RuAl (Pm-3m), under a constant hydrostatic pressure of 4 GPa, in tension along [111], other stresses relaxed, stress and strain counted from the hydrostatic state
functional: DFT (r2SCAN)
remark: run without spin, though a magnetic state lies lower at the highest stress; past the first instability in r2SCAN
dilatation at 30% applied strain in tension: 11.7 %

Ir (Fm-3m, no. 225), uniaxial strain εzz, z ⊥ (100), εxx = εyy = εxy = 0
functional: DFT (r2SCAN)
remark: past the first instability in r2SCAN
dilatation at 30% applied strain in tension: 30.0 %

TaN (P-6m2, no. 187), WC-type, uniaxial tension along [10-10], other stress components relaxed
functional: DFT (r2SCAN)
dilatation at 15% applied strain in tension: 10.6 %
dilatation at 17.5% applied strain in tension: 12.7 %
dilatation at 20% applied strain in tension: 15.2 %
dilatation at 22.5% applied strain in tension: 17.6 %

TiN (Fm-3m, no. 225), under uniaxial compression along [110], all other stress components relaxed
functional: DFT (r2SCAN)
relative volume change at 0.8% compressive strain: -0.4 %
relative volume change at 2% compressive strain: -1.1 %
relative volume change at 4% compressive strain: -2.1 %
relative volume change at 6% compressive strain: -3.2 %
relative volume change at 8% compressive strain: -4.2 %
relative volume change at 10% compressive strain: -5.4 %

Ni (Fm-3m, no. 225), fully relaxed (001)[100] shear deformation
functional: DFT-PBEsol
shear-induced dilatation at 1.4% shear strain: 0.1 %
shear-induced dilatation at 3.5% shear strain: 0.1 %
shear-induced dilatation at 7% shear strain: 0.5 %
shear-induced dilatation at 10.5% shear strain: 0.8 %
shear-induced dilatation at 12.2% shear strain: 1.1 %
shear-induced dilatation at 14% shear strain: 1.3 %

GaN (P6_3mc, no. 186), ordered alloy with indium at a site fraction x = 1/4 on the gallium sublattice, wurtzite-type, uncharged Ga3InN4 cell in space group P3m1 with full (0001) monolayers of In, [0001] tensile loading with all other stresses relaxed to zero
functional: DFT (r2SCAN)
dilatation at 14% applied strain in tension: 10.4 %
dilatation at 14.6% applied strain in tension: 11.0 %
dilatation at 15% applied strain in tension: 11.5 %
dilatation at 15.6% applied strain in tension: 12.1 %
dilatation at 16.2% applied strain in tension: 12.9 %
dilatation at 17.5% applied strain in tension: 14.6 %

AlN (P6_3mc, no. 186), wurtzite phase, strained uniaxially along the (11-20) normal, zero transverse strain
functional: DFT (r2SCAN)
dilatation at 1.2% applied strain in tension: 1.2 %
dilatation at 3% applied strain in tension: 3.0 %
dilatation at 6% applied strain in tension: 6.0 %
dilatation at 9% applied strain in tension: 9.0 %
dilatation at 12% applied strain in tension: 12.0 %
dilatation at 15% applied strain in tension: 15.0 %

C (Fd-3m, no. 227), fully relaxed (001)[100] shear deformation
functional: DFT (r2SCAN)
remark: past the first instability in r2SCAN
shear-induced dilatation at 31.5% shear strain: 9.4 %
shear-induced dilatation at 35% shear strain: 12.0 %
shear-induced dilatation at 38.5% shear strain: 15.0 %
shear-induced dilatation at 42% shear strain: 19.6 %